Computed values

formula, symmetry, case, functional, remark, result
VWRu, -, "(100) film, about 8 Å thick", vdW-DF3-opt2, -, density of states within about 0.2 eV of the Fermi level 0.991 states/eV per atom
calcium bismuth fluoride Ca2BiF, "P4/nmm, #129", "(100) surface, 11.6 Å slab", HSEsol+SOC, doubtful: it includes the strain energy of another functional's geometry, surface energy 0.64 J/m2
rubidium silver mercury selenide RbAgHgSe2, "C2/m, #12", "substitutional magnesium on the silver site, 1/6 substitution", r2SCAN, -, lattice constant a 13.85 Å; lattice constant b 4.499 Å; lattice constant c 10.07 Å; mean distance from the doped site to its 6 nearest neighbours 2.886 Å; change in volume per atom 0.747 %
yttrium gallium silicide Y2GaSi2, "P4/mbm, #127", "neutral silicon on the gallium site, 30-atom cell, μi = μi(pure element)", mBEEF, doubtful: it includes the strain energy of another functional's geometry, formation energy 0.81 eV
strontium rhodium oxide SrRh2O6, "P-31m, #162", -, PBEsol, doubtful, bulk modulus 96 GPa
lanthanum indium oxide LaInO3, "P63/mmc, #194", "(11-20) surface, 7.6 Å slab", HSE06, -, computed band gap 3.62 eV
CsClF6, R-3m, "(11-20) surface, 14.3 Å film", HSEsol, -, ionization potential 8.59 eV
Ni2SiO4 spinel, -, "substitutional carbon on the nickel site, 1/16 substitution", HSE06, doubtful: it includes the strain energy of another functional's geometry, substitution energy 7.00 eV
intermetallic Ta3WCo8, "P3m1, #156", -, HSE06, -, density of states within about 0.4 eV of the Fermi level 0.749 states/eV per atom
calcium nickel silicide CaNiSi2, "C2/c, #15", -, PBEsol, -, density of states within about 0.4 eV of the Fermi level 0.408 states/eV per atom
gamma-Nb4N3, "I4/mmm, #139", "substitutional lead on the niobium site (5-fold site), doped with 5% lead", r2SCAN, -, density of states within about 0.4 eV of the Fermi level 0.389 states/eV per atom
intermetallic AuAgIn, "I4mm, #107", -, MACE-MPA-0 (machine-learned potential), -, elastic constant C44 23.53 GPa; Poisson's ratio (Hill average) 0.415
iron cobalt sulfide FeCo8S8, "Fm-3m, #225", "neutral cobalt vacancy, 34-atom supercell", PBEsol, -, density of states within about 0.4 eV of the Fermi level 0.467 states/eV per atom
YZrZn2, -, "(110) film, about 7 Å thick (on the ordered crystal's own axes), with Dy for the outermost Y", PBEsol, -, mean distance to the nearest neighbour 2.842 Å; height between the outermost atoms 5.426 Å; distance from a replaced site to the nearest atom of the rest of the film 3.101 Å
Li2CdSiS4, "I-4, #82", "(100) surface, 5.6 Å slab", HISS, -, electron affinity 2.55 eV
SnPb7S2Se2Te4, "I4mm, #107", -, PET-OMat-S (machine-learned potential), -, highest zone-centre vibration of the computed cell 181.8 cm⁻¹
ordered Ba0.5Ca0.5F, "R-3m, #166", -, r2SCAN, -, lattice constant a 4.392 Å; lattice constant c 18.90 Å; density 3.397 g/cm³; mean distance to the nearest neighbour 2.358 Å; shortest distance between two atoms 2.247 Å
Co4Rh2Ni5, P1, -, PBEsol, -, volume 11.1 Å³/atom
Hf4AlC2Se, "P-6m2, #187", "substitutional tellurium on the selenium site, 1/4 substitution", OFR2, doubtful: it includes the strain energy of another functional's geometry, substitution energy 1.88 eV
intermetallic Ti5Ru4Rh, "P4/mmm, #123", "(101) surface, 12.0 Å slab", BEEF-vdW, -, work function 3.87 eV
intermetallic MgZrCo2, "Fm-3m, #225", "(110) surface, 6.5 Å slab", EAM (force field), -, surface energy 1.47 J/m2
hexagonal perovskite Ba3LaRu2O9, -, "neutral ruthenium vacancy, 30-atom supercell", r2SCAN, -, computed gap between filled and empty levels 0.154 eV
hafnium nickel arsenide HfNi2As2, "P-3m1, #164", "neutral hafnium vacancy, 30-atom cell, μi = μi(pure element)", PBEsol, -, formation energy 3.13 eV
Hf2CrSi2, P4/mbm, "(100) surface, 9.6 Å film", SevenNet-0 (machine-learned potential), -, surface energy 2.49 J/m2
TiPt, P4/mmm, -, HSE06, -, density of states within about 0.2 eV of the Fermi level 0.775 states/eV per atom; mean Fermi velocity 5.172 10⁵ m/s
intermetallic CaPd2Sn, "P63/mmc, #194", "(10-10) surface, 3.9 Å slab", HSE06, doubtful, work function 3.45 eV
intermetallic Sc3RhPt3, "R-3, #148", -, r²SCAN+SOC, doubtful: it includes the strain energy of another functional's geometry, formation energy -1.17 eV/atom
intermetallic YRh4CuGa2, "P4/mmm, #123", "substitutional tin on the gallium site (14-fold site), 1/8 substitution", r²SCAN+D3(BJ), -, substitution energy -0.18 eV
hexagonal Pd2Si, -, "substitutional aluminum on the palladium site (11-fold site), doped with 2.78% aluminum", PBEsol, -, density of states within about 0.4 eV of the Fermi level 0.161 states/eV per atom
Rb2WF4Cl2, C2/m, "(010) surface, 12.3 Å film", PBEsol, -, density of states within about 0.2 eV of the Fermi level 1.199 states/eV per atom
MgNi4O8, R-3m, "N substituting for O (3-fold site), 1 in 16", PBEsol+DMFT, not the ground state, largest lasting moment of a d shell in the paramagnet 1.813 μB; largest instantaneous moment of a d shell 1.869 μB
intermetallic CuNiAl3, "Cmcm, #63", -, r2SCAN, -, formation energy -0.30 eV/atom